We ran HISS on ordered Ba₀.₅Sr₀.₅Mg₂ (Imm2, orthorhombic) (fixed BaSrAl₄ cell) and found that its calculated band gap is 0.00 eV.
When Ti₃AuN (Pm-3m, cubic) is calculated with HSE, the formation energy is -1.09 eV per atom.
When Mg₃Au₂Ag (P4/mmm, tetragonal) is calculated with SevenNet-l3i5 (machine-learned potential), the shear modulus (Hill average) is 10.40 GPa, the Young's modulus (Hill average) is 29.84 GPa, the elastic constant C11 is 83.09 GPa, the elastic constant C12 is 75.39 GPa, the elastic constant C13 is 73.78 GPa and the elastic constant C33 is 77.48 GPa.
We ran HSE on tellurium dioxide (C2, monoclinic) (pressure: 4.5 GPa) and found that its calculated band gap is 4.16 eV. Measurements on TeO2 (amorphous) at ambient pressure find an optical gap of 3.79 eV (UV optical absorption).
When NbIr₃ (Pm-3m, cubic) (uniaxial strain ε = +3% along [111]) is calculated with optB88-vdW, the lowest optical phonon at the zone centre (negative if imaginary) is 103.1 cm⁻¹.
We ran GGA-PBEsol on ordered W₀.₇₅Mo₀.₂₅ (Pm-3n, cubic) and found that its Poisson's ratio (Hill average) is 0.307, its longitudinal speed of sound in a polycrystal is 5.391 km/s, its transverse speed of sound in a polycrystal is 2.843 km/s and its elastic Debye temperature is 376.5 K.
We ran HSE on YLu3Al4 (Im-3m) and found that its volume is 22.1 Å³ per atom.
We ran HSE on NbTiC₂ (Pmmn, orthorhombic) and found that its volume is 10.5 Å³ per atom.
We ran r²SCAN on NaRbSeO₄ (I-4, tetragonal) and found that its mean electron effective mass is 0.62 electron masses.
We ran PET-OMat-S (machine-learned potential) on ScAl₂B₆ (P6/mmm, hexagonal) and found that its lowest optical phonon at the zone centre (negative if imaginary) is 182.9 cm⁻¹.
When Na2CaHfTe4 (P2/m) (-2.4% biaxial strain in the (001) plane, other dimensions held) is calculated with PET-OMAD-S (machine-learned potential), the energy relative to the unstrained cell is 8.581 meV/atom and the mean in-plane stress, positive in tension is -2.016 GPa.
We ran HSE on LiSn2I5 (C2) and found that its calculated smallest direct gap is 1.915 eV.
We ran r²SCAN on Y₄AsP₂Se (P2/m, monoclinic) and found that its shortest distance from Se to its first shell of neighbours is 2.926 Å and its longest distance from Se to its first shell of neighbours is 2.936 Å.
When KGaC₂O₆ (R-3, rhombohedral) is calculated with SevenNet-0 (machine-learned potential), the formation energy is -1.68 eV per atom.
When CuPt₂Zn (I-4m2, tetragonal) is calculated with GGA-PBEsol, the bulk modulus is 209 GPa.
When Sc₂ZnGa (Fm-3m, cubic) is calculated with r²SCAN, the lowest optical phonon at the zone centre (negative if imaginary) is 150.8 cm⁻¹.